| Crystal | Symmetry | System | Method | Remark | Result |
|---|---|---|---|---|---|
| (100)-oriented intermetallic NbNi2Al5 surface | I4/mmm, No. 139 | 5.9 Å thick film | HSE06 | - | calculated bandgap 0.00 eV |
| ordered Nb2W2.5Mo0.5 | P4/mmm, No. 123 | - | PBEsol | - | mean density of states in a window of roughly ±0.2 eV centred on E_F 0.496 states/eV per atom; isotropic shear modulus μ (Hill approximation) 100.2 GPa; aggregate Young's modulus Y (VRH) 266.5 GPa; c11 435.0 GPa; c12 176.2 GPa; c13 173.7 GPa |
| intermetallic Ga2Al | P4/mmm, No. 123 | neutral V_Ga defect, Ga-rich case, periodic cell with 54 atoms | PBEsol+D3(BJ) | - | E_form 0.64 eV |
| titanium indium nitride Ti2InN | R3m, No. 160 | - | HSE06 | - | mean density of states in a window of roughly ±0.2 eV centred on E_F 0.412 states/eV per atom; Fermi velocity averaged over the Fermi surface 3.857 10⁵ m/s |
| (100)-oriented intermetallic MgY2Ga2 surface | P4/mbm, No. 127 | 3.7 Å thick film | PBEsol | - | mean density of states in a window of roughly ±0.2 eV centred on E_F 1.178 states/eV per atom |
| intermetallic Mg2Sc2Ag3 | R-3m, No. 166 | - | PET-OMat-S (machine-learned potential) | - | isotropic shear modulus μ (Hill approximation) 19.86 GPa; aggregate Young's modulus Y (VRH) 53.44 GPa; c11 100.4 GPa; c12 59.23 GPa; c13 34.74 GPa; c33 74.69 GPa |
| Ca3Ba3AsP5 | R3, No. 146 | - | MACE-MPA-0 (machine-learned potential) | - | formation energy -1.04 eV/atom |
| Zn3TeSe2 | I212121, No. 24 | - | HSE12 | - | median optical excitation energy 5.322 eV |
| intermetallic Zr6AuBi2 | P31m, No. 157 | Hf_Zr defect (11-fold site), site fraction 1/18 | OFR2 | doubtful: it includes the strain energy of another functional's geometry | substitution energy 0.41 eV |
| intermetallic LaLu3Ni4Sn2 | Amm2, No. 38 | - | PET-OMat-S (machine-learned potential) | - | compression modulus 85 GPa |
| Cu2AgPS4 | Pmn21, No. 31 | - | HSE06 | - | median optical excitation energy 6.718 eV |
| Cs2BrClF2 | I4mm, No. 107 | neutral V_F defect (next to 1 Cl and 5 Cs), supercell size: 30 atoms | RS-DDH | doubtful | calculated widest band gap in the vicinity of the Fermi level 4.088 eV |
| lanthanum nickel antimonide LaNiSb2 | P4/nmm, No. 129 | neutral Sb_Ni defect, 32-atom supercell, referenced to the pure elements | PET-OMat-S (machine-learned potential) | - | E_form 2.03 eV |
| magnesium manganese selenide MgMn5Se6 | P-62m, No. 189 | - | HSE06 | - | total magnetic moment per atom 2.08 μB/atom |
| potassium indium phosphide KInP | C2/m, No. 12 | neutral V_P defect, 36-atom supercell, referenced to the pure elements | PBEsol | doubtful | E_form 1.76 eV |
| EuRu2Si2 | I4/mmm | - | HSE12 | - | total magnetic moment per atom 1.40 μB/atom |
| ordered Cd0.6Hg0.4Se | Cm, No. 8 | Te_Se defect (site 3 of 5), site fraction 1/15 | LDA | - | calculated gap between the highest occupied and lowest unoccupied levels 0.000 eV |
| Mg8Au3Sn2 | Cmmm | - | PBEsol | - | formation energy -0.35 eV/atom |
| intermetallic Pt5Cu | C2/m, No. 12 | - | HSE12s | - | mean density of states in a window of roughly ±0.2 eV centred on E_F 0.721 states/eV per atom |
| YNbN2 | Pnma | - | vdW-DF3-opt1 | - | mean density of states in a window of roughly ±0.4 eV centred on E_F 0.277 states/eV per atom |
| Ca4S3 | R-3m | (10-11) surface, 10.2 Å film | HSE06 | doubtful: it includes the strain energy of another functional's geometry | surface energy σ 1.02 J/m^2 |
| W4SeS7 | Cm | - | PET-OMat-S+D3(BJ) (machine-learned potential) | - | average volume per atom 17.9 Å³ per atom |
| PdNiGe | P4/nmm | - | OFR2 | - | mean density of states in a window of roughly ±0.4 eV centred on E_F 0.227 states/eV per atom |
| intermetallic Co4PtAl5 | P4/mmm, No. 123 | neutral V_Al defect (site 1 of 3), supercell size: 40 atoms | r2SCAN+rVV10 | - | mean density of states in a window of roughly ±0.4 eV centred on E_F 0.384 states/eV per atom |